formula  space group  method  energy relative to the composition-weighted average of BaSr₃Mg₂As₄ and BaSr₃Mg₂P₄ in their Cm forms [meV atom⁻¹]
ordered Ba₀.₅Sr₁.₅MgAs₀.₅P₁.₅  Cm  mBEEF  1.197